Simulation summary

When AuTcSc2 (Fm-3m, cubic) is calculated with r²SCAN, the net magnetic moment is 0.0 μB/atom.
We ran HSE on Cd3SrO4 (R-3m, rhombohedral) and found that its net magnetic moment is 0.0 μB/atom.
We ran r²SCAN on AlLiGeSi6As2 (P3m1, trigonal) and found that its net magnetic moment is 0.0 μB/atom.
When Hg3Te2S (Imm2, orthorhombic) is calculated with r2SCAN+rVV10, the net magnetic moment is 0.0 μB/atom.
When MgLiB3 (R-3m, rhombohedral) is calculated with r²SCAN, the net magnetic moment is 0.0 μB/atom.
We ran r2SCAN+rVV10 on IrSbS (Pca21) and found that its net magnetic moment is 0.0 μB/atom.
When Zr5YBaCs11As12 (P1, triclinic) is calculated with r²SCAN, the net magnetic moment is 0.0 μB/atom.
When WVO4 (Pnc2, orthorhombic) is calculated with r2SCAN+U, the net magnetic moment is 0.5 μB/atom.
We ran r²SCAN on Ge2Nb2N5 (P-3m1, trigonal) and found that its net magnetic moment is 0.0 μB/atom.
We ran r²SCAN on CuBiTe2 (P3m1, trigonal) and found that its net magnetic moment is 0.0 μB/atom.
When Li2TiO3 (R-3c) is calculated with HSE, the net magnetic moment is 0.0 μB/atom.
When LiSr2InB4O10 (P21/c) is calculated with r²SCAN, the net magnetic moment is 0.0 μB/atom.
When Be18CuBSe20 (P-42m, tetragonal) is calculated with HSE, the net magnetic moment is 0.0 μB/atom.
When BaCsSb (P63/mmc, hexagonal) is calculated with r²SCAN, the net magnetic moment is 0.0 μB/atom.
When AlCdHgCuTe4 (I-4, tetragonal) is calculated with r2SCAN+rVV10, the net magnetic moment is 0.0 μB/atom.
When Rb2Ru2Re4Te11 (C2/c) is calculated with r²SCAN, the net magnetic moment is 0.0 μB/atom.
When Hf4CN3 (Cmmm, orthorhombic) is calculated with r²SCAN, the net magnetic moment is 0.0 μB/atom.
We ran r²SCAN on HgAl2GeSb4 (I-42m) and found that its net magnetic moment is 0.0 μB/atom.
We ran r2SCAN+U on WFe3O6 (P1, triclinic) (remark: the magnetic order is undecided) and found that its net magnetic moment is 0.4 μB/atom.
When Sr3GeV2O9 (P-3m1, trigonal) is calculated with r²SCAN, the net magnetic moment is 0.1 μB/atom.
When InAu2Dy2 (P4/mbm, tetragonal) is calculated with r²SCAN (remark: 4f moments left out), the net magnetic moment is 0.0 μB/atom.
When Sc2PdB3C3Bi (P3, trigonal) is calculated with r²SCAN, the net magnetic moment is 0.0 μB/atom.
When Ti6BaO13 (P-1, triclinic) is calculated with r²SCAN, the net magnetic moment is 0.0 μB/atom.
When Bi2Te3 (R-3m, rhombohedral) is calculated with HSE06+D3, the net magnetic moment is 0.0 μB/atom.